cubic AlP, As on the Al site (AsAl)
functional: DD-RSH-CAM
transition level above valence band (+2/+1): 1.11 eV
transition level below conduction band (+2/+1): 1.38 eV
transition level above valence band (+1/0): 1.57 eV
transition level below conduction band (+1/0): 0.92 eV